With r2SCAN, we obtain for a freestanding sheet of phosphorus (P) a valence band maximum below the vacuum level of 6.40 eV.

With r2SCAN, we obtain for a freestanding sheet of Zr₄N₄Cl₃I (remark: doubtful) a valence band maximum below the vacuum level of 6.85 eV.

With PBEsol+D3(BJ), we obtain for a freestanding sheet of t-barium tetrafluorostannate (2-layer) a valence band maximum below the vacuum level of 5.47 eV.

With r2SCAN+D3(BJ), we obtain for a sheet of Ga4Se3S (space group Cm) (2 layers) (remark: doubtful) a valence band maximum below the vacuum level of 5.71 eV.

Calculations on Pb₂SeTe (112̄0) (space group R3̄m, No. 166) (thickness t = 9.0 Å) with LDA yield a valence band maximum below the vacuum level of 4.88 eV.

Calculations on a freestanding sheet of WMoSe₄ (space group Pmma, No. 51) (4-layer) with PBE+D3(BJ) yield a valence band maximum below the vacuum level of 4.89 eV.

Calculations on a (112̄0) thin film of lithium gallium selenide (LiGaSe₂) (with a thickness of about 8 Å, orientation given in the ordered crystal's own axes) with HSE06 yield a valence band maximum below the vacuum level of 6.40 eV.

Calculations on a sheet of WMoS4 (space group Pmmn) (1 layer) with PBE0@PBE yield a valence band maximum below the vacuum level of 6.42 eV.